DFT results

r2SCAN+rVV10 with PBEsol's Born charges and ε∞ predicts that a perovskite (SrZrO3)_8 cell with 1 H inserted interstitially and Y occupying 1 of the Zr positions (lowest arrangement found, stress-free, space group P1, pseudocubic axes a ≤ b ≤ c, single domain at 0 K and fixed strain) (remark: not checked against measurements; the cell is polar, so this may be a frozen ferroelectric's response) has a ΔD/(ε_0 ΔE) along c between E = ±1 MV/cm of 35.5, a ΔP_c at 1 MV/cm (E ∥ c, stiffer sense) of 3.01 μC/cm2, a stored energy density U for a 1 MV/cm field in the less polarizable sense of the c axis of 1.50 J/cm³, a P_ind (1 MV/cm, c axis, softer polarity) of 3.09 μC/cm2 and a W_st at 1 MV/cm (field along the softer of ±c) of 1.55 J/cm³.
ωB97M-V//ωB97X-D3(BJ) gives the gas-phase formation of SnF4 and CH4 from Sn(CH3)F3 and HF by protonolysis a reaction enthalpy ΔH_r (298 K) of -16.8 kJ mol⁻¹, a Gibbs free energy change for the reaction at 100 °C and 1 bar of -9.2 kJ mol⁻¹, a Gibbs free energy change for the reaction at 200 °C and 1 bar of -7.4 kJ mol⁻¹, a Gibbs free energy change for the reaction at 300 °C and 1 bar of -5.4 kJ mol⁻¹ and a Gibbs free energy change for the reaction at 400 °C and 1 bar of -3.3 kJ mol⁻¹.
DFT (r2SCAN) predicts that a Zn atom (bonded to 5 O at 1.95 to 2.30 Å) in a-Ga-Zn-O (cation ratio Ga:Zn = 1:1) (defect-free, quenched sample 4) (remark: such values missed their lab check; a learned potential made the glass) has an electric quadrupole interaction constant C_Q(⁶⁷Zn) of 31.7 MHz and an EFG tensor asymmetry of 0.78.
DFT (r2SCAN) gives Ba on Hf's site next to N on O's site in monoclinic HfO2 in P21/c (in its lowest form at each charge) (remark: the supercell may bias an open shell's anisotropy; not checked against measurements) a strain derivative of the defect formation energy, dE_f/dε, for biaxial tension in the (001) plane, q = +2, E_F at the VBM of -309 meV/% and a rate of change of formation energy with axial tensile strain, stress applied along [100] only, charge +2, electron chemical potential at the valence band maximum of -64 meV/%.
PBEsol on HSE06 geometries gives interstitial O (charge 0; 6.2 Å into the amorphous InGaZnO4 from the interface; nearest its centre are O at 0.0 Å, Zn at 1.9 Å and Zn at 2.0 Å) in a stack of amorphous SiO2 film on amorphous InGaZnO4 (remark: atoms' shifts narrowly missed their lab check; one small model of the interface; includes a wider rearrangement of the stack; atoms move off their sites) an initial-state contribution to the defect-induced O 1s binding-energy shift of an atom 3.0 Å from the defect's center of -0.08 eV, a defect-induced O 1s BE shift without final-state effects (one atom 3.1 Å from the defect center, 3rd highest signed value of the 3 site types there) of -0.47 eV, an initial-state O 1s binding-energy shift caused by the defect, mean over 2 atoms 3.1 Å from the defect's centre, the 2nd highest in value of 3 sorts there of -0.06 eV, an initial-state O 1s BE shift due to the defect for the atom with the highest of 3 distinct values 3.1 Å from its center of 1.70 eV, an average initial-state O 1s BE shift due to the defect for the 2 atoms in the lower-valued of 2 groups 3.2 Å from its center of -0.07 eV and an initial-state contribution to the defect-induced O 1s binding-energy shift ΔE_B of an individual atom 3.2 Å from the defect center (algebraically higher of 2 distinct shifts at that distance) of 0.03 eV.
RPBE//r2SCAN+rVV10 gives the reaction CoCp(CO)2 → Co(C5H5)(CO)* + CO (neutral ligand's displacement) on β-Si3N4(0001) with 6.0 surface NH2 and 6.0 surface NH species per square nanometre (1.50 nm² cell) (remark: not checked against measurements; a spin crossing wasn't calculated) a max(E_j − E_i) over all states i and later states j of the reaction path, including the desorbed state of 2.01 eV.
optB88-vdW//rev-vdW-DF2 predicts that RhCl(PF3)2(a) → Rh(PF3)2(a) + Cl(a) on the Rh(100) facet (remark: this method puts whole depositions too far uphill; a bond is so stretched that an adsorbate may be little more than its pieces; a ligand is bound by another atom than usual) has a ΔE of reaction with adsorbates at infinite separation of -0.26 eV.
DFT (r2SCAN) predicts that a Zn atom (bonded to 4 O; 2.75 Å from the defect) at interstitial H (charge -1; as a hydroxyl; nearest metals Ga at 2.4 Å, Ga at 2.7 Å, Ga at 2.7 Å, Zn at 2.7 Å and Zn at 2.7 Å) in amorphous oxide with a metal composition of In:Ga:Zn = 1:3:2 (remark: such values missed their lab check; a learned potential made the glass; metals trap two of the electrons, and in HSE06 such forms are almost never as stable as charge +1; includes a lasting rearrangement of the glass) has an electric quadrupole interaction constant C_Q(⁶⁷Zn) of 15.2 MHz and an EFG tensor asymmetry of 0.47.
r2SCAN+rVV10 predicts that initially bare rutile TiO2(110), after replacing 3.5 O per nm² by S (1.15 nm² cell) (remark: sensitive to the slab's thickness) has an avg. Bader partial charge, added S on 3 Ti of -0.93 e and a r(S-Ti), average bond length for added S atoms bonded to 3 Ti of 2.445 Å.
DD-r2SCAN predicts that the silicon-oxygen pair (Si_C–O_i) in 4H-silicon carbide (on the quasi-cubic site of C, net spin 0 μB at charge +2 and 1 μB at charge +1, in a metastable form at charge +2) (remark: one charge is never the lowest (negative U); such values missed their lab check) has a vertical emission energy for recombination of a conduction band electron with the defect in charge state +2 of 0.81 eV, an E_opt (vertical), electron photoionization to the conduction band from charge +1 of 3.30 eV, a photon energy of vertical emission on hole capture at charge +1, if radiative of 0.20 eV and a Franck-Condon photoionization energy for hole release from charge +2 of 2.69 eV.
PBEsol ΔSCF on r2SCAN+rVV10 geometries predicts that an O atom (bonded to O, and to In of the surface) of intact adsorbed O2 on bare InP (110) substrate (coverage 0.68 per nm²) (remark: its lab check passed, but had no case like this; a bond of the surface opens; less sure, as electrons probably drifted into a level that the hole pulls down) has an O 1s binding energy (referenced to the vacuum level of the adsorbate-free surface, calibrated to one measured line) of 535.87 eV.
harmonic transition-state theory on RPBE//rev-vdW-DF2 predicts that the reaction N2H4* → 2 NH2* on Mo(110) precovered with 1.7 C6H6 per nm² (1.75 nm² cell) (remark: any barrier to entering the layer is left out) has a log10 of the reactive sticking probability at 300 °C, assuming no blocking by the layer of -1.8.
B3LYP-D4/C-PCM gives the intermediate in the aqueous cleavage of the Si-O bond of Si(OH)2F-OH by two HF (3 further explicit waters, etchant at 1 mol/L, its parts already together, associative path; at this point: adduct) an interatomic distance r(Si-O) for the bond to the departing group of 1.854 Å.
harmonic transition-state theory on r2SCAN+rVV10//rev-vdW-DF2 predicts that the reaction SiHCl3* → SiCl3* + H* on Si-terminated C54-TiSi2(111) precovered with 13.2 F per nm² (1.36 nm² cell) (remark: the same calculation in rev-vdW-DF2 missed its lab check on clean surfaces' barriers; the barrier may be too high, as the path starts above the reactants' lowest state; the surface itself rearranges; counts from the reactant's rearranged layer; the top may be too high, as its layer is in a higher form than the reactant's; the search may have missed a lower arrangement of the layer; may include a further rebuilding of the surface; the layer is metastable; may be too fast, as any rise to the separated fragments isn't counted) has a log10 of the reactive sticking probability at 300 °C, assuming no blocking by the layer of -20.5.
r2SCAN-D4/SMD//B3LYP-D4 with no outer waters predicts that the aqueous conversion of [Ce(C4H4O6)(OH)(H2O)5] (distorted pentagonal bipyramidal, doublet, ligand bound by 1 carboxyl O, protonated at alcohol O ×2) to [Ce(C4H4O6)(OH)(H2O)3] (pentagonal bipyramidal, doublet, ligand bound by 1 alcohol OH and 2 carboxyl O, protonated at alcohol O and coordinated alcohol O) (balanced by liquid water; ligand, in any protonation state: L-tartrate) (remark: not checked against measurements; Ce's f orbital was held fixed, which can move it by several kJ/mol) has a ΔG° at 25 °C of 0.8 kJ mol⁻¹.
r2SCAN+rVV10 with HSE06 band edges predicts that the tantalum interstitial in ordered Mg0.75Cd0.25Te in P-43m, No. 215 (an ordered alloy) (remark: a lower state may be missing; spin-orbit coupling matters here, and is left out; less sure for a partly filled d or f shell; the host's gap may be too narrow) has a (2+/1+) thermodynamic transition level above the valence band edge of 1.80 eV and a (2+/1+) thermodynamic transition level below the conduction band edge of 0.96 eV.
hybrid DFT (HSE06) gives interstitial O near the a-HfO2/a-SiO2 interface (5.3 Å into the amorphous HfO2 from interface 1, bonded to 2 O at charge +2, bonded to 3 Hf at charge -2) (remark: one site in one model; a metastable level; the defect moves or rebonds away from this site; not converged with the cell's size; this method missed its lab check) a 0/-1 CTL referenced to the VBM of amorphous HfO2 of 2.32 eV, a separation between the amorphous HfO2 conduction-band edge and the 0/-1 trap level, E_C − E_t of 3.23 eV, a 0/-1 CTL referenced to the VBM of amorphous SiO2 of 3.07 eV and a separation between the amorphous SiO2 conduction-band edge and the 0/-1 trap level, E_C − E_t of 4.41 eV.
LAK on r2SCAN geometries gives a Ga atom (neighbours O at 1.90, 1.92, 1.95 and 2.07 Å; H at 1.60 Å; nearest metal Ga at 2.95 Å; 1.6 Å from the defect) at interstitial H (charge -1; as H on metal; nearest metals Ga at 1.6 Å, Ga at 2.3 Å, Ga at 3.0 Å, Ga at 3.1 Å and Ga at 3.2 Å) in amorphous form of Ga2O3 (remark: such values missed their lab check; a learned potential made the glass; usually not the lowest form at this charge) a nuclear quadrupole coupling constant C_Q of ⁷¹Ga of -19.3 MHz and an EFG tensor asymmetry of 0.65.
ωB97X-D3(BJ) gives the initial complex formed between Ta(CH3O)Cl4 and CH3OH in the gas phase before protolytic cleavage to Ta(CH3O)2Cl3 and HCl (singlet) a H–Cl separation for the bond created by the reaction of 2.46 Å and a H-Cl Mayer bond order (bond formed by the reaction) of 0.03.
DFT (LDA) predicts that perovskite BaTiO3 with 1 Ca for Ba and 1 Hf for Ti in 8 formula units (one quasi-random cell, stress-free, space group R3m, pseudocubic axes a ≤ b ≤ c) (remark: not checked against measurements) has an a-axis lattice constant of 3.961 Å, a lattice parameter b of 3.961 Å, a length of lattice vector c of 3.961 Å, a V_cell/Z of 62.15 Å^3, a mean bridging-anion bond angle between neighbouring octahedra of 173.3 deg and a maximum deviation of the cell angles from 90° of 0.2 deg.
hybrid DFT (HSE06) predicts that a V_O–H complex near the interface of Al2O3 with In-terminated InP(001) (0.1 Å into the amorphous Al2O3 from interface 1, the upper cation-terminated (001) face of InP against Al2O3) (remark: one site in one model; includes a wider rearrangement of the stack; not checked against measurements) has a binding energy of H relative to a free H atom (positive if bound), charge state +1 before and after binding of 3.53 eV, a binding energy of H relative to a free H atom (positive if bound), charge state 0 before and after binding of 2.29 eV, a binding energy of H relative to a free H atom (positive if bound), charge state -1 before and after binding of 2.44 eV and a H binding energy E_b (free-atom reference, positive if bound, E_F at the InP CBM) of 2.42 eV.
r2SCAN on HSE06 geometries predicts that Hf on Ga's site in zinc-blende GaAs in F-43m (charge 0, spin 1/2, about D2 symmetry, nucleus: Ga with 4 As at 2.44 to 2.46 Å, 4.07 Å from the atom with the most spin, mean of 4 alike) (remark: another electronic state than HSE06's; the isotropic part lacks core polarization; in a test radical the isotropic part was over 25% off the all-electron value) has a ⁶⁹Ga isotropic hyperfine coupling of 235 MHz and a Ga-69 dipolar hyperfine constant A_dip (A∥ = A_iso + 2A_dip) of 4.36 MHz.
PBEsol on HSE06 geometries gives the gallium-scandium pair (Ga_Mg–Sc_Mg) in magnesia (charge +1, spin 1/2, about C2v symmetry, nucleus: Mg with 6 O at 2.07 to 2.11 Å, 4.24 Å from the atom with the most spin, mean of 2 alike) (remark: this charge is never the stable one; the isotropic part lacks core polarization) an isotropic HFCC of magnesium-25 of -7.97 MHz and a b(²⁵Mg) = (A∥ − a)/2 of -0.29 MHz.
HSE06 ΔSCF on r2SCAN+rVV10 geometries predicts that a C atom (in C9H17N2Zr; bonded to 3 H and N; one of 4 alike) of the adsorbed product of the step ZrCp(NMe2)3 → Zr(C5H5)(NMe2)2* + NMe2* on clean (10-10) surface of wurtzite ZnO (coverage 0.75 per nm²) (remark: not checked against measurements; the product may have lower forms) has a C 1s core-level shift (CLS) referenced to C with 3 H and one N as bonded neighbors in an isolated ZrCp(NMe2)3 molecule of -0.06 eV.
PBEsol on HSE06 geometries gives lanthanum-site silicon in A-lanthanum(III) oxide (charge 0, spin 1/2, about Cs symmetry, nucleus: La with 7 O at 2.33 to 2.76 Å, 3.86 Å from the atom with the most spin, mean of 2 alike) (remark: this charge is never the stable one; probably depends on the cell's size) a site spin magnetisation (Voronoi-cell integration) of 0.008 electrons.
HSE06-D3(BJ)//r2SCAN+rVV10 predicts that the reaction SiH3* → SiH2* + H* (decomposition of an adsorbed fragment; the group's H moves to a surface Al atom that is two bonds from its site, and its Si atom bonds to a surface As atom that is three or more bonds from its site) at two bonded surface atoms (Al-SiH3 and As-H) on otherwise clean AlAs(110) (1.36 nm² cell) (remark: not checked against measurements) has a reaction energy (E_products − E_reactants) of 0.02 eV and a reaction energy (to the product, at the best site found) of -0.14 eV.
PBEsol on HSE06 geometries predicts that a Si dangling bond (backed by three N) (charge -1; 5.2 Å into the amorphous Si3N4 from the interface at the N face (000-1) of GaN; nearest its centre are Si at 0.0 Å, N at 1.8 Å and N at 1.8 Å) in a stack of GaN/Si3N4 heterostructure formed on the polar surfaces of GaN (remark: atoms' shifts narrowly missed their lab check; one small model of the interface) has an initial-state contribution to the defect-induced Si 2p binding-energy shift of an atom 0.0 Å from the defect's center of -1.24 eV, a defect-induced N 1s BE shift without final-state effects (mean of 2 atoms 1.8 Å from the defect center) of -0.70 eV, an initial-state contribution to the defect-induced N 1s binding-energy shift of an atom 1.9 Å from the defect's center of -1.04 eV, an initial-state contribution to the defect-induced Si 2p binding-energy shift of an atom 2.5 Å from the defect's center of -0.61 eV, an initial-state contribution to the defect-induced Si 2p binding-energy shift of an atom 2.7 Å from the defect's center of -0.50 eV and an initial-state contribution to the defect-induced Si 2p binding-energy shift of an atom 2.9 Å from the defect's center of -0.56 eV.
r2SCAN-D4/SMD//B3LYP-D4 gives the aqueous cleavage of the Si-O bond of Si(OH)3-OSi(OSiH3)3 (a cluster model of SiO2) by HF with H3O⁺ (3 further explicit waters, etchant at 1 mol/L, its parts already together, associative path) (remark: this method missed its lab check) a Gibbs free energy of the reactant complex relative to the separated reactants at 25 °C of 27.8 kJ mol⁻¹, a ΔG_TS1 referenced to the separate reactants (Si–F bond making and H transfer, T = 25 °C) of 58.4 kJ mol⁻¹, a free energy of intermediate 1 (adduct) at 25 °C with respect to the separated reactants of 31.6 kJ mol⁻¹, a relative free energy at 25 °C of the adduct formed as the second intermediate, with the sum of the isolated reactants set to zero of 36.4 kJ mol⁻¹, a ΔG(TS3, Si–O cleavage) vs. separated reactants at 25 °C of 42.3 kJ mol⁻¹ and a ΔG of the product complex vs. separated reactants (25 °C) of 26.0 kJ mol⁻¹.
DFT (r2SCAN) gives C on O's site with added H near the interface of amorphous Al2O3 on β-Ga2O3(-201) (0.8 Å into the β-Ga2O3 from interface 1) (remark: one site in one model; the passivant doesn't stay bonded at the defect; includes a wider rearrangement of the stack; an unsure charge correction; the same calculation in HSE06 missed its lab check) an ε(+5/+1) − E_VBM(β-Ga2O3) of 1.82 eV.
PBEsol on r2SCAN geometries predicts that the germanium interstitial in Ti2CN in I41/amd, No. 141 (an ordered alloy) (remark: not checked against measurements; it pushes an atom of N off its site) has a solution energy of Ge relative to bulk Ge of 8.48 eV.
r2SCAN+rVV10 gives the reaction O-BMe2* + NH3 → O-BMe(NH2)* + CH4 (co-reactant's ligand exchange; following O-H* + BMe3 → O-BMe2* + CH4; the grafted B is bonded to one O of the surface) on α-cristobalite SiO2(101) surface with 4.9 single silanol groups/nm² (1.63 nm² cell) an ε_HOMO of the product slab relative to the vacuum level after removal of any volatile product of -7.15 eV, a position of the reacted slab's lowest empty electronic state relative to E_vac after release of any product gas of -1.21 eV and an outward dipole moment change Δμ per cell after the reaction step, relative to the surface before it, excluding any gas-phase product of 0.33 e Å.
hybrid DFT (HSE06) predicts that Te on P's site next to interstitial H in zinc-blende GaP in F-43m (in its lowest form at each charge) (remark: not checked against measurements) has a formation energy relative to the unstrained crystal at -1.5% hydrostatic volume strain, defect charge 0 of 148 meV, a formation energy relative to the unstrained crystal at +1.5% hydrostatic volume strain, defect charge 0 of -144 meV, an E_form(ε_biax = -2%) − E_form(ε_biax = 0), (001) plane, q = 0 of 228 meV, an E_form(ε_biax = +2%) − E_form(ε_biax = 0), (001) plane, q = 0 of -217 meV, a ΔE_f (q = 0) at -1% strain under uniaxial stress along [110] of 53 meV and a ΔE_f (q = 0) at +1% strain under uniaxial stress along [110] of -56 meV.